DFT results

[MACE-MPA-0 (machine-learned potential)] Ta3NaRb2O9 (space group P-3m1), on the lattice of K2NaTa3O9: elastic stiffness constant C44 = 136.1 GPa, polycrystalline Poisson's ratio ν (Hill average) = 0.250, longitudinal acoustic velocity (polycrystalline average) = 6.865 km/s, S-wave velocity of the polycrystalline material = 3.963 km/s, Debye characteristic temperature from elastic data = 558.0 K
[MACE-MPA-0 (machine-learned potential)] Ni2Ru3La (space group P6/mmm): elastic stiffness constant C44 = 59.25 GPa, polycrystalline Poisson's ratio ν (Hill average) = 0.355, longitudinal acoustic velocity (polycrystalline average) = 4.601 km/s, S-wave velocity of the polycrystalline material = 2.181 km/s, Debye characteristic temperature from elastic data = 287.4 K
[PET-OMat-S (machine-learned potential)] MoNi2Ag (space group P4/mmm): elastic stiffness constant C44 = 84.91 GPa, polycrystalline Poisson's ratio ν (Hill average) = 0.323, longitudinal acoustic velocity (polycrystalline average) = 4.958 km/s, S-wave velocity of the polycrystalline material = 2.537 km/s, Debye characteristic temperature from elastic data = 353.9 K
[PET-OMAD-S (machine-learned potential)] Sn3Si4C2Ge5 (space group R3m): elastic stiffness constant C44 = 33.16 GPa, polycrystalline Poisson's ratio ν (Hill average) = 0.305, theoretical Vickers hardness (Hv, empirical model) = 5.172 GPa, longitudinal acoustic velocity (polycrystalline average) = 4.969 km/s, S-wave velocity of the polycrystalline material = 2.631 km/s, Debye characteristic temperature from elastic data = 319.9 K